Relaxed structures from a DFT study of these cases:
- RuO4 adsorbed on a full inhibitor layer of 1-hexyne (bound by BuCCH → C6H9* + ½ H2; 5.6 per nm²) on bare TiN(100)
- the reaction [C6H9]* + RuO4 → [C6H9]O2RuO2* at a full inhibitor layer of 1-hexyne (bound by BuCCH → C6H9* + ½ H2; 5.6 per nm²) on bare TiN(100)
- the reaction RuO4 → RuO4* (between the inhibitors) at a full inhibitor layer of 1-hexyne (bound by BuCCH → C6H9* + ½ H2; 5.6 per nm²) on bare TiN(100)
- the reaction RuO4 → RuO3* + O* at a full inhibitor layer of 1-hexyne (bound by BuCCH → C6H9* + ½ H2; 5.6 per nm²) on bare TiN(100)
- RuO4 adsorbed on a full inhibitor layer of 1-hexyne (bound by BuCCH → C6H9* + ½ H2; 5.6 per nm²), less one molecule per cell, on bare TiN(100)
- the reaction [C6H9]* + RuO4 → [C6H9]O2RuO2* at a full inhibitor layer of 1-hexyne (bound by BuCCH → C6H9* + ½ H2; 5.6 per nm²), less one molecule per cell, on bare TiN(100)
- the reaction RuO4 → RuO3* + O* at a full inhibitor layer of 1-hexyne (bound by BuCCH → C6H9* + ½ H2; 5.6 per nm²), less one molecule per cell, on bare TiN(100)

They can include metastable forms and reference structures, such as a clean host or a free molecule. Learned potentials proposed many of the starting structures, and made any amorphous part.

A slab (C60H90N80O4RuTi80), relaxed in r2SCAN+rVV10 with the first 80 atoms held:
315
Lattice="13.3585 0 0 0 13.3585 0 0 0 30" pbc="T T F"
N 0 0 6
N 6.679 0 6
Ti 4.676 0.668 6
Ti 11.355 0.668 6
N 2.672 1.336 6
N 9.351 1.336 6
Ti 0.668 2.004 6
Ti 7.347 2.004 6
N 5.343 2.672 6
N 12.023 2.672 6
Ti 3.34 3.34 6
Ti 10.019 3.34 6
N 1.336 4.008 6
N 8.015 4.008 6
Ti 6.011 4.676 6
Ti 12.691 4.676 6
N 4.008 5.343 6
N 10.687 5.343 6
Ti 2.004 6.011 6
Ti 8.683 6.011 6
N 0 6.679 6
N 6.679 6.679 6
Ti 4.676 7.347 6
Ti 11.355 7.347 6
N 2.672 8.015 6
N 9.351 8.015 6
Ti 0.668 8.683 6
Ti 7.347 8.683 6
N 5.343 9.351 6
N 12.023 9.351 6
Ti 3.34 10.019 6
Ti 10.019 10.019 6
N 1.336 10.687 6
N 8.015 10.687 6
Ti 6.011 11.355 6
Ti 12.691 11.355 6
N 4.008 12.023 6
N 10.687 12.023 6
Ti 2.004 12.691 6
Ti 8.683 12.691 6
Ti 0 0 8.112
Ti 6.679 0 8.112
N 4.676 0.668 8.112
N 11.355 0.668 8.112
Ti 2.672 1.336 8.112
Ti 9.351 1.336 8.112
N 0.668 2.004 8.112
N 7.347 2.004 8.112
Ti 5.343 2.672 8.112
Ti 12.023 2.672 8.112
N 3.34 3.34 8.112
N 10.019 3.34 8.112
Ti 1.336 4.008 8.112
Ti 8.015 4.008 8.112
N 6.011 4.676 8.112
N 12.691 4.676 8.112
Ti 4.008 5.343 8.112
Ti 10.687 5.343 8.112
N 2.004 6.011 8.112
N 8.683 6.011 8.112
Ti 0 6.679 8.112
Ti 6.679 6.679 8.112
N 4.676 7.347 8.112
N 11.355 7.347 8.112
Ti 2.672 8.015 8.112
Ti 9.351 8.015 8.112
N 0.668 8.683 8.112
N 7.347 8.683 8.112
Ti 5.343 9.351 8.112
Ti 12.023 9.351 8.112
N 3.34 10.019 8.112
N 10.019 10.019 8.112
Ti 1.336 10.687 8.112
Ti 8.015 10.687 8.112
N 6.011 11.355 8.112
N 12.691 11.355 8.112
Ti 4.008 12.023 8.112
Ti 10.687 12.023 8.112
N 2.004 12.691 8.112
N 8.683 12.691 8.112
N 6.677 0.002 10.247
Ti 4.674 0.672 10.235
Ti 11.353 0.668 10.233
N 2.67 1.336 10.248
Ti 0.667 2.006 10.235
Ti 7.344 2.005 10.233
N 12.021 2.672 10.247
Ti 3.336 3.339 10.233
Ti 10.018 3.342 10.233
N 8.014 4.009 10.247
Ti 6.012 4.679 10.233
Ti 12.688 4.674 10.231
N 4.007 5.343 10.247
Ti 2.005 6.014 10.232
Ti 8.68 6.012 10.232
N 0.001 6.678 10.246
Ti 4.673 7.347 10.231
Ti 11.357 7.348 10.23
N 9.353 8.016 10.246
Ti 0.667 8.683 10.23
Ti 7.351 8.686 10.23
N 5.346 9.352 10.248
Ti 3.342 10.023 10.231
Ti 10.019 10.021 10.231
Ti 6.011 11.358 10.232
Ti 12.691 11.358 10.236
N 10.686 12.023 10.247
Ti 2.002 12.692 10.234
Ti 8.682 12.695 10.233
N -0.001 0.002 10.252
N 9.349 1.339 10.251
N 5.342 2.675 10.251
N 1.334 4.01 10.251
N 10.685 5.346 10.25
N 6.678 6.683 10.251
N 2.671 8.019 10.251
N 12.023 9.354 10.25
N 1.336 10.687 10.252
N 8.015 10.691 10.25
N 4.007 12.026 10.251
Ti 13.356 0.005 12.258
N 4.674 0.677 12.317
N 11.346 0.66 12.306
Ti 9.348 1.342 12.256
N 0.671 2.011 12.317
N 7.337 1.997 12.311
Ti 5.339 2.68 12.256
N 3.328 3.33 12.312
N 10.025 3.346 12.313
Ti 1.333 4.014 12.257
N 6.021 4.683 12.312
N 12.679 4.664 12.305
Ti 10.684 5.35 12.255
N 2.018 6.016 12.309
N 8.673 6.005 12.31
Ti 6.677 6.689 12.257
N 4.664 7.337 12.306
N 11.374 7.349 12.305
Ti 2.67 8.025 12.258
N 0.655 8.668 12.305
N 7.371 8.687 12.3
Ti 12.024 9.351 12.253
N 3.365 10.022 12.302
N 10.014 10.011 12.312
Ti 8.015 10.693 12.255
N 6.005 11.346 12.314
N 12.699 11.357 12.34
Ti 4.008 12.027 12.256
N 1.995 12.678 12.313
N 8.678 12.701 12.316
Ti 6.675 0.017 12.528
Ti 2.667 1.35 12.53
Ti 12.018 2.686 12.526
Ti 8.011 4.026 12.523
Ti 4.004 5.361 12.521
Ti -0.001 6.69 12.52
Ti 9.349 8.032 12.518
Ti 5.342 9.364 12.511
Ti 1.335 10.699 12.521
Ti 10.681 12.032 12.513
C 0.114 6.373 14.541
C 9.51 7.771 14.538
C 5.531 9.03 14.525
C 1.548 10.333 14.525
C 10.599 11.888 14.545
C 2.638 1.112 14.563
C 12.025 2.447 14.557
C 8.069 3.794 14.553
C 4.088 5.095 14.551
C 6.622 13.184 14.561
C 0.335 5.679 15.532
C 9.817 7.092 15.517
C 5.872 8.326 15.474
C 1.877 9.605 15.461
C 2.643 0.487 15.621
C 12.078 1.8 15.601
C 8.214 3.144 15.587
C 4.274 4.42 15.561
C 6.586 12.6 15.642
C 10.532 11.534 15.718
H 2.83 7.884 16.131
H 6.927 6.686 16.187
H 1.16 3.949 16.321
H 10.78 5.418 16.265
H 5.037 2.678 16.383
H 12.623 0.024 16.503
H 8.909 1.403 16.458
C 2.242 8.716 16.544
C 10.145 6.235 16.634
C 6.255 7.465 16.572
H 3.169 12.094 16.578
C 4.487 3.57 16.714
C 0.579 4.815 16.668
H 7.107 10.889 16.665
C 12.155 0.975 16.788
C 8.384 2.319 16.763
C 2.684 13.046 16.828
H 5.361 6.936 16.923
H 1.325 8.264 16.941
C 6.592 11.836 16.871
H 12.979 4.402 17.006
H 9.221 5.752 16.978
H 12.13 9.636 16.962
H 11.139 0.713 17.109
H 7.398 1.985 17.108
H 3.514 3.197 17.06
C 10.552 11.101 17.096
H 5.563 11.557 17.134
H 1.66 12.778 17.125
H 9.781 10.333 17.249
H 3.968 9.773 17.282
H 12.7 11.261 17.267
H 7.87 8.627 17.393
H 6.222 4.55 17.535
H 2.286 5.826 17.508
H 11.814 7.299 17.488
C 11.914 10.545 17.533
H 0.57 1.856 17.633
H 10.133 3.283 17.574
H 4.419 0.621 17.696
C 6.927 8.191 17.744
C 3.024 9.384 17.681
C 1.303 5.48 17.844
C 10.835 6.929 17.814
H 10.282 11.936 17.757
H 8.255 12.867 17.77
C 9.137 2.986 17.921
C 5.232 4.231 17.879
C 3.408 0.341 18.011
C 12.92 1.587 17.965
H 2.453 10.24 18.049
H 10.25 7.807 18.109
H 6.293 9.023 18.064
C 7.26 12.524 18.067
H 8.618 3.909 18.201
H 4.698 5.14 18.179
H 0.745 6.37 18.154
H 6.694 0.064 18.337
H 2.897 1.273 18.279
H 12.433 2.52 18.267
H 3.926 7.599 18.471
H 7.796 6.415 18.585
H 1.98 3.631 18.702
H 11.533 5.09 18.671
H 9.761 1.148 18.845
H 5.877 2.383 18.762
C 3.29 8.418 18.828
H 0.124 13.066 18.844
C 7.182 7.26 18.921
H 0.226 8.88 18.926
H 3.994 11.857 18.938
C 1.452 4.535 19.029
C 10.984 5.983 18.997
C 11.937 10.273 19.028
H 7.902 10.688 18.961
C 9.247 2.073 19.134
C 5.361 3.299 19.075
H 2.346 7.954 19.13
C 12.99 0.638 19.154
H 6.23 6.826 19.245
C 3.473 12.778 19.221
H 0.46 4.199 19.35
H 9.991 5.626 19.292
H 11.145 9.562 19.285
C 7.367 11.594 19.266
H 8.242 1.767 19.446
H 4.361 2.982 19.393
H 0.695 10.516 19.404
H 11.977 0.356 19.46
C 13.279 9.752 19.511
H 2.457 12.476 19.504
H 11.685 11.198 19.559
H 6.361 11.269 19.557
H 8.801 8.41 19.813
H 4.871 9.565 19.78
H 3.181 5.497 19.924
H 10.975 3.036 20.024
H 7.097 4.253 19.961
H 12.689 6.928 19.951
C 3.927 9.081 20.041
H 1.367 1.572 20.063
C 7.852 7.949 20.102
H 5.191 0.341 20.175
C 2.183 5.156 20.21
C 11.678 6.598 20.202
H 9.096 12.51 20.215
C 0.366 1.235 20.346
C 9.973 2.708 20.31
C 6.096 3.924 20.251
C 4.168 0.047 20.421
H 7.217 8.74 20.508
H 3.267 9.844 20.46
C 8.071 12.219 20.459
H 5.56 4.798 20.631
H 1.64 6.021 20.599
H 11.135 7.469 20.577
H 13.245 9.464 20.562
H 13.185 2.097 20.746
H 9.434 3.586 20.678
H 3.639 0.941 20.762
H 4.136 8.353 20.828
H 7.548 13.117 20.801
H 8.06 7.244 20.909
H 2.295 4.441 21.027
H 11.757 5.88 21.02
H 0.472 0.503 21.149
H 10.078 2.002 21.135
H 6.203 3.217 21.075
H 8.124 11.522 21.297
H 4.213 12.709 21.26
O 11.076 13.043 21.772
O 10.983 10.282 22.082
O 0.062 11.613 22.136
Ru 11.777 11.707 22.566
O 11.633 11.898 24.243

A slab (C60H90N80O4RuTi80), relaxed in r2SCAN+rVV10 with the first 80 atoms held:
315
Lattice="13.3585 0 0 0 13.3585 0 0 0 30" pbc="T T F"
N 0 0 6
N 6.679 0 6
Ti 4.676 0.668 6
Ti 11.355 0.668 6
N 2.672 1.336 6
N 9.351 1.336 6
Ti 0.668 2.004 6
Ti 7.347 2.004 6
N 5.343 2.672 6
N 12.023 2.672 6
Ti 3.34 3.34 6
Ti 10.019 3.34 6
N 1.336 4.008 6
N 8.015 4.008 6
Ti 6.011 4.676 6
Ti 12.691 4.676 6
N 4.008 5.343 6
N 10.687 5.343 6
Ti 2.004 6.011 6
Ti 8.683 6.011 6
N 0 6.679 6
N 6.679 6.679 6
Ti 4.676 7.347 6
Ti 11.355 7.347 6
N 2.672 8.015 6
N 9.351 8.015 6
Ti 0.668 8.683 6
Ti 7.347 8.683 6
N 5.343 9.351 6
N 12.023 9.351 6
Ti 3.34 10.019 6
Ti 10.019 10.019 6
N 1.336 10.687 6
N 8.015 10.687 6
Ti 6.011 11.355 6
Ti 12.691 11.355 6
N 4.008 12.023 6
N 10.687 12.023 6
Ti 2.004 12.691 6
Ti 8.683 12.691 6
Ti 0 0 8.112
Ti 6.679 0 8.112
N 4.676 0.668 8.112
N 11.355 0.668 8.112
Ti 2.672 1.336 8.112
Ti 9.351 1.336 8.112
N 0.668 2.004 8.112
N 7.347 2.004 8.112
Ti 5.343 2.672 8.112
Ti 12.023 2.672 8.112
N 3.34 3.34 8.112
N 10.019 3.34 8.112
Ti 1.336 4.008 8.112
Ti 8.015 4.008 8.112
N 6.011 4.676 8.112
N 12.691 4.676 8.112
Ti 4.008 5.343 8.112
Ti 10.687 5.343 8.112
N 2.004 6.011 8.112
N 8.683 6.011 8.112
Ti 0 6.679 8.112
Ti 6.679 6.679 8.112
N 4.676 7.347 8.112
N 11.355 7.347 8.112
Ti 2.672 8.015 8.112
Ti 9.351 8.015 8.112
N 0.668 8.683 8.112
N 7.347 8.683 8.112
Ti 5.343 9.351 8.112
Ti 12.023 9.351 8.112
N 3.34 10.019 8.112
N 10.019 10.019 8.112
Ti 1.336 10.687 8.112
Ti 8.015 10.687 8.112
N 6.011 11.355 8.112
N 12.691 11.355 8.112
Ti 4.008 12.023 8.112
Ti 10.687 12.023 8.112
N 2.004 12.691 8.112
N 8.683 12.691 8.112
N 6.677 0.002 10.247
Ti 4.674 0.672 10.234
Ti 11.353 0.669 10.232
N 2.67 1.336 10.248
Ti 0.668 2.006 10.235
Ti 7.344 2.005 10.233
N 12.021 2.672 10.246
Ti 3.336 3.339 10.233
Ti 10.018 3.343 10.233
N 8.014 4.009 10.247
Ti 6.012 4.679 10.233
Ti 12.688 4.674 10.231
N 4.007 5.344 10.247
N 10.685 5.346 10.25
Ti 2.005 6.014 10.232
Ti 8.68 6.012 10.232
N 0.001 6.678 10.247
Ti 4.672 7.347 10.231
Ti 11.357 7.349 10.23
N 9.353 8.016 10.246
Ti 0.666 8.683 10.231
Ti 7.351 8.686 10.23
N 5.346 9.352 10.248
Ti 3.342 10.023 10.231
Ti 10.019 10.021 10.23
Ti 6.011 11.358 10.232
Ti 12.692 11.358 10.235
N 10.687 12.023 10.246
Ti 2.002 12.692 10.234
Ti 8.682 12.695 10.233
N -0.001 0.002 10.252
N 9.35 1.339 10.251
N 5.342 2.676 10.251
N 1.335 4.01 10.251
N 6.678 6.683 10.25
N 2.671 8.019 10.251
N 12.023 9.354 10.251
N 1.336 10.687 10.253
N 8.015 10.691 10.25
N 4.007 12.026 10.251
Ti 13.356 0.005 12.259
N 4.673 0.678 12.316
N 11.346 0.66 12.306
Ti 9.348 1.342 12.256
N 0.67 2.011 12.318
N 7.338 1.998 12.311
Ti 5.339 2.679 12.257
N 3.329 3.33 12.312
N 10.024 3.347 12.313
Ti 1.333 4.013 12.258
N 6.021 4.683 12.311
N 12.678 4.663 12.304
Ti 10.684 5.35 12.255
N 2.018 6.016 12.308
N 8.673 6.005 12.309
Ti 6.677 6.689 12.257
N 4.663 7.337 12.305
N 11.374 7.349 12.305
Ti 2.669 8.025 12.258
N 0.655 8.668 12.305
N 7.371 8.687 12.299
Ti 12.024 9.351 12.255
N 3.366 10.022 12.302
N 10.013 10.011 12.311
Ti 8.015 10.692 12.255
N 6.005 11.346 12.314
N 12.701 11.357 12.337
Ti 4.009 12.027 12.257
N 1.995 12.678 12.314
N 8.679 12.7 12.318
Ti 6.676 0.017 12.526
Ti 2.668 1.35 12.53
Ti 12.018 2.687 12.526
Ti 8.01 4.026 12.522
Ti 4.003 5.362 12.521
Ti -0.001 6.69 12.52
Ti 9.348 8.032 12.517
Ti 5.341 9.364 12.509
Ti 1.334 10.7 12.519
Ti 10.683 12.031 12.511
C 0.122 6.362 14.541
C 9.514 7.77 14.538
C 5.535 9.02 14.524
C 1.549 10.329 14.525
C 10.62 11.871 14.542
C 2.632 1.117 14.565
C 12.013 2.45 14.558
C 8.06 3.805 14.555
C 4.085 5.1 14.552
C 6.608 13.191 14.56
C 0.352 5.661 15.525
C 9.837 7.09 15.511
C 5.886 8.314 15.468
C 1.885 9.596 15.455
C 2.615 0.501 15.629
C 12.044 1.808 15.606
C 8.188 3.161 15.593
C 4.271 4.425 15.563
C 6.54 12.615 15.644
C 10.563 11.504 15.713
H 2.866 7.884 16.107
H 10.86 5.444 16.246
H 6.982 6.695 16.17
H 1.213 3.942 16.304
H 5.043 2.688 16.386
H 12.543 0.023 16.513
H 8.856 1.417 16.481
C 2.264 8.702 16.529
C 10.188 6.23 16.619
C 6.287 7.452 16.56
H 3.079 12.098 16.6
C 4.481 3.573 16.715
C 0.605 4.789 16.654
H 6.959 10.88 16.672
C 12.095 0.985 16.796
C 8.341 2.341 16.776
C 2.629 13.069 16.843
H 9.282 5.707 16.948
H 5.406 6.896 16.902
H 1.355 8.23 16.921
C 6.514 11.861 16.879
H 3.509 3.189 17.049
H 13.012 4.347 16.973
H 12.186 9.632 16.97
H 11.07 0.746 17.109
H 7.348 2.02 17.115
C 10.584 11.074 17.092
H 1.597 12.841 17.143
H 9.821 10.299 17.247
H 5.474 11.656 17.165
H 3.971 9.781 17.277
H 12.729 11.265 17.277
H 7.859 8.663 17.389
H 2.275 5.83 17.528
H 11.804 7.354 17.498
C 11.952 10.538 17.539
H 10.093 3.293 17.594
H 6.201 4.56 17.559
H 4.393 0.606 17.697
H 0.521 1.831 17.655
C 6.935 8.187 17.738
C 3.034 9.372 17.673
H 10.304 11.911 17.746
H 8.253 12.808 17.722
C 1.296 5.459 17.847
C 10.841 6.937 17.813
C 9.092 3.006 17.935
C 5.208 4.238 17.889
C 3.378 0.349 18.019
C 12.864 1.579 17.979
H 2.448 10.215 18.048
H 10.215 7.784 18.116
H 6.27 8.991 18.069
C 7.251 12.517 18.052
H 8.579 3.935 18.208
H 4.666 5.144 18.181
H 0.714 6.336 18.154
H 6.739 0.085 18.335
H 2.891 1.293 18.289
H 12.392 2.521 18.281
H 3.976 7.603 18.453
H 7.882 6.445 18.562
H 1.994 3.617 18.703
H 11.619 5.123 18.654
H 5.84 2.39 18.782
C 3.317 8.403 18.813
H 9.686 1.164 18.87
C 7.23 7.257 18.906
H 7.833 10.656 18.932
H 3.927 11.854 18.948
H 0.021 13.044 18.854
C 1.448 4.511 19.028
C 11.026 5.985 18.986
H 0.305 8.931 18.962
C 11.966 10.268 19.034
C 5.324 3.308 19.088
H 2.384 7.913 19.105
C 12.908 0.626 19.166
C 9.186 2.098 19.153
H 6.298 6.777 19.224
C 3.431 12.788 19.232
H 0.458 4.158 19.337
H 10.05 5.579 19.272
H 11.197 9.531 19.284
C 7.351 11.586 19.251
H 4.321 2.995 19.399
H 0.711 10.584 19.434
H 11.887 0.366 19.467
H 8.176 1.809 19.465
C 13.319 9.796 19.536
H 2.411 12.511 19.523
H 11.677 11.185 19.561
H 6.34 11.308 19.575
H 8.792 8.473 19.813
H 4.862 9.585 19.781
H 3.152 5.495 19.945
H 10.927 3.041 20.04
H 7.056 4.259 19.988
H 12.674 7.013 19.956
C 3.93 9.074 20.034
H 1.307 1.501 20.089
C 7.866 7.964 20.095
H 9.146 12.435 20.129
H 5.178 0.318 20.165
C 2.155 5.14 20.219
C 11.684 6.622 20.201
C 9.919 2.73 20.327
C 6.051 3.935 20.269
C 4.151 0.046 20.422
C 0.292 1.198 20.364
C 8.124 12.178 20.418
H 7.194 8.719 20.509
H 3.247 9.817 20.453
H 5.514 4.812 20.64
H 1.595 5.997 20.602
H 11.091 7.455 20.586
H 13.282 9.514 20.59
H 9.393 3.616 20.69
H 3.645 0.951 20.766
H 13.138 2.078 20.759
H 4.154 8.348 20.818
H 7.652 13.09 20.793
H 8.108 7.261 20.895
H 2.267 4.426 21.037
H 11.803 5.898 21.01
H 6.147 3.23 21.097
H 0.366 0.465 21.168
H 10.013 2.027 21.155
H 8.193 11.471 21.247
H 4.191 12.71 21.263
O 10.978 13.065 21.807
O 10.819 10.298 22.023
O 13.276 11.583 22.234
Ru 11.615 11.691 22.59
O 11.395 11.83 24.264

A slab (C60H90N80O4RuTi80), relaxed in r2SCAN+rVV10 with the first 80 atoms held:
315
Lattice="13.3585 0 0 0 13.3585 0 0 0 30" pbc="T T F"
N 0 0 6
N 6.679 0 6
Ti 4.676 0.668 6
Ti 11.355 0.668 6
N 2.672 1.336 6
N 9.351 1.336 6
Ti 0.668 2.004 6
Ti 7.347 2.004 6
N 5.343 2.672 6
N 12.023 2.672 6
Ti 3.34 3.34 6
Ti 10.019 3.34 6
N 1.336 4.008 6
N 8.015 4.008 6
Ti 6.011 4.676 6
Ti 12.691 4.676 6
N 4.008 5.343 6
N 10.687 5.343 6
Ti 2.004 6.011 6
Ti 8.683 6.011 6
N 0 6.679 6
N 6.679 6.679 6
Ti 4.676 7.347 6
Ti 11.355 7.347 6
N 2.672 8.015 6
N 9.351 8.015 6
Ti 0.668 8.683 6
Ti 7.347 8.683 6
N 5.343 9.351 6
N 12.023 9.351 6
Ti 3.34 10.019 6
Ti 10.019 10.019 6
N 1.336 10.687 6
N 8.015 10.687 6
Ti 6.011 11.355 6
Ti 12.691 11.355 6
N 4.008 12.023 6
N 10.687 12.023 6
Ti 2.004 12.691 6
Ti 8.683 12.691 6
Ti 0 0 8.112
Ti 6.679 0 8.112
N 4.676 0.668 8.112
N 11.355 0.668 8.112
Ti 2.672 1.336 8.112
Ti 9.351 1.336 8.112
N 0.668 2.004 8.112
N 7.347 2.004 8.112
Ti 5.343 2.672 8.112
Ti 12.023 2.672 8.112
N 3.34 3.34 8.112
N 10.019 3.34 8.112
Ti 1.336 4.008 8.112
Ti 8.015 4.008 8.112
N 6.011 4.676 8.112
N 12.691 4.676 8.112
Ti 4.008 5.343 8.112
Ti 10.687 5.343 8.112
N 2.004 6.011 8.112
N 8.683 6.011 8.112
Ti 0 6.679 8.112
Ti 6.679 6.679 8.112
N 4.676 7.347 8.112
N 11.355 7.347 8.112
Ti 2.672 8.015 8.112
Ti 9.351 8.015 8.112
N 0.668 8.683 8.112
N 7.347 8.683 8.112
Ti 5.343 9.351 8.112
Ti 12.023 9.351 8.112
N 3.34 10.019 8.112
N 10.019 10.019 8.112
Ti 1.336 10.687 8.112
Ti 8.015 10.687 8.112
N 6.011 11.355 8.112
N 12.691 11.355 8.112
Ti 4.008 12.023 8.112
Ti 10.687 12.023 8.112
N 2.004 12.691 8.112
N 8.683 12.691 8.112
N 6.678 0 10.24
Ti 4.678 0.675 10.226
Ti 11.356 0.666 10.225
N 2.672 1.335 10.243
N 9.351 1.337 10.242
Ti 0.678 2.032 10.223
Ti 7.348 2 10.223
N 5.335 2.677 10.249
N 12.026 2.674 10.246
Ti 3.307 3.349 10.228
Ti 10.02 3.336 10.216
N 8.018 4.006 10.234
Ti 6.016 4.675 10.218
Ti 12.719 4.67 10.23
Ti 8.678 6.016 10.216
N 0.002 6.679 10.238
Ti 4.644 7.355 10.227
Ti 11.372 7.378 10.238
N 9.35 8.016 10.24
Ti 7.346 8.687 10.226
N 5.341 9.352 10.247
Ti 3.326 9.997 10.24
Ti 10.037 10.012 10.227
Ti 12.68 11.323 10.234
Ti 6.002 11.359 10.229
N 10.685 12.023 10.244
Ti 2.001 12.689 10.24
Ti 8.682 12.693 10.229
N -0.001 0 10.26
N 1.336 4.015 10.25
N 4.006 5.342 10.255
N 10.693 5.35 10.252
Ti 1.993 6.013 10.265
N 6.668 6.684 10.251
N 2.662 8.012 10.265
Ti 0.674 8.678 10.287
N 12.03 9.351 10.267
N 1.334 10.687 10.266
N 8.019 10.688 10.252
N 4.002 12.018 10.255
Ti 9.343 1.347 12.249
Ti 10.651 5.34 12.238
Ti 13.354 0.016 12.255
N 4.692 0.673 12.3
N 11.34 0.658 12.279
N 0.678 1.996 12.301
N 7.338 1.998 12.305
Ti 5.352 2.675 12.253
N 3.346 3.325 12.299
N 10.033 3.343 12.283
N 6.055 4.669 12.258
N 12.661 4.662 12.325
N 2.029 5.98 12.285
N 8.668 5.998 12.296
Ti 6.683 6.677 12.251
N 4.672 7.335 12.307
N 11.324 7.332 12.261
N 0.676 8.693 12.345
N 7.358 8.687 12.291
N 3.356 10.034 12.316
N 10 10.017 12.319
Ti 8.011 10.696 12.251
N 6.007 11.356 12.311
N 12.687 11.391 12.309
Ti 4.014 12.042 12.257
N 2 12.701 12.308
N 8.674 12.702 12.303
Ti 6.678 0.017 12.511
Ti 2.68 1.33 12.512
Ti 12.001 2.678 12.51
Ti 1.353 3.974 12.543
Ti 8.014 4.019 12.487
Ti 4.033 5.334 12.512
Ti 9.319 8.007 12.514
Ti 5.357 9.378 12.497
Ti 1.337 10.716 12.517
Ti 10.67 12.07 12.523
Ti 2.716 7.98 12.614
Ti 11.973 9.383 12.602
Ti 13.306 6.626 12.682
O 2.407 7.965 14.35
O 12.304 9.346 14.322
O 13.219 6.782 14.375
C 2.85 1.077 14.529
C 11.998 2.278 14.505
C 8.236 3.767 14.507
C 1.402 4.101 14.54
C 4.546 5.053 14.472
C 9.393 7.735 14.525
C 5.542 9.162 14.523
C 1.493 10.72 14.632
C 10.565 12.005 14.559
C 6.696 13.202 14.553
Ru 0.658 8.619 14.819
C 4.944 4.375 15.416
C 12.259 1.606 15.499
C 8.574 3.119 15.495
C 9.968 7.203 15.474
C 3.033 0.578 15.635
C 1.581 4.655 15.622
C 5.728 8.525 15.556
C 10.565 11.377 15.616
C 6.772 12.639 15.642
C 1.956 10.282 15.708
H 5.959 2.736 16.195
H 9.492 1.438 16.288
H 10.857 5.553 16.375
H 13.16 13.31 16.369
C 5.283 3.53 16.538
H 6.499 6.85 16.499
H 11.731 7.062 16.545
O 0.394 8.279 16.496
H 11.093 9.586 16.462
C 8.905 2.298 16.638
H 2.775 5.989 16.621
C 10.72 6.626 16.562
H 7.326 10.916 16.632
C 12.58 0.833 16.676
H 2.925 8.787 16.744
H 3.717 12.302 16.682
C 1.849 5.423 16.812
C 5.887 7.725 16.75
H 3.733 10.329 16.785
C 10.631 10.528 16.786
H 4.363 3.025 16.854
H 1.053 6.172 16.922
C 2.744 9.862 16.863
C 6.874 11.885 16.874
C 3.188 13.238 16.89
H 7.974 1.876 17.037
H 4.901 7.327 17.033
H 11.651 0.434 17.1
H 9.614 10.272 17.113
H 5.864 11.649 17.238
H 2.191 12.946 17.243
H 0.967 1.904 17.331
H 10.649 3.311 17.387
H 6.888 4.659 17.421
H 12.439 11.34 17.627
H 8.677 12.787 17.632
H 4.944 0.845 17.675
C 13.35 1.622 17.74
C 5.91 4.27 17.725
H 7.529 8.753 17.686
C 9.664 3.014 17.761
H 12.82 2.56 17.938
H 2.739 3.804 17.917
C 10.088 6.833 17.943
C 6.505 8.461 17.943
C 3.93 0.609 18.012
H 9.137 3.937 18.027
H 5.29 5.135 17.978
H 9.128 6.306 17.99
C 11.424 11.103 17.964
C 7.67 12.559 17.996
C 2.011 4.601 18.098
H 9.866 7.896 18.085
H 5.95 9.385 18.128
H 7.204 0.16 18.248
H 3.437 1.564 18.218
H 1.064 4.109 18.333
H 1.174 9.609 18.304
C 2.147 10.102 18.252
H 10.969 12.046 18.289
H 1.977 11.171 18.411
H 10.305 1.193 18.699
H 6.604 2.469 18.666
H 11.99 9.218 18.81
H 0.652 13.244 18.829
C 6.044 3.37 18.943
H 11.233 5.287 18.889
H 11.977 6.868 18.94
C 0.148 0.838 19.037
C 9.801 2.123 18.988
H 3.358 6.002 19.023
C 11.019 6.35 19.044
H 7.085 6.693 19.01
H 1.092 7.12 19.005
H 8.206 10.726 18.97
H 4.434 12.155 19.039
C 11.489 10.137 19.137
H 5.048 3.023 19.237
C 6.508 7.603 19.2
H 3.205 8.482 19.177
H 4.069 10.003 19.217
C 7.741 11.681 19.237
H 8.801 1.826 19.325
C 2.452 5.443 19.291
C 3.073 9.559 19.333
C 3.975 13.121 19.278
H 12.514 0.566 19.417
H 5.482 7.273 19.408
H 10.471 9.848 19.427
H 6.723 11.436 19.563
H 2.951 12.896 19.593
H 1.907 1.884 19.761
H 11.551 3.083 19.836
C 1.376 6.403 19.781
H 7.713 4.404 19.868
C 0.911 1.603 20.11
C 10.548 2.775 20.141
C 6.716 4.042 20.132
H 2.74 4.773 20.11
H 0.477 5.852 20.067
H 13.229 11.028 20.071
H 9.527 12.569 20.091
H 5.756 0.644 20.153
H 8.092 8.657 20.239
C 12.213 10.729 20.338
C 4.727 0.408 20.433
H 0.39 2.525 20.38
C 10.46 6.573 20.441
C 7.067 8.322 20.418
C 8.507 12.315 20.389
H 10.025 3.666 20.495
H 6.135 4.9 20.478
H 9.478 6.104 20.555
H 10.338 7.639 20.647
H 4.248 1.34 20.745
H 1.713 6.969 20.651
H 6.469 9.203 20.664
C 2.563 9.818 20.743
H 11.695 11.616 20.71
H 8.025 13.237 20.726
H 1.579 9.371 20.891
H 2.468 10.891 20.934
H 1.029 1.009 21.019
H 10.652 2.091 20.986
H 6.825 3.35 20.97
H 11.118 6.159 21.208
H 12.281 10.013 21.16
H 8.567 11.639 21.244
H 7.081 7.67 21.294
H 4.76 13.104 21.3
H 3.238 9.404 21.496
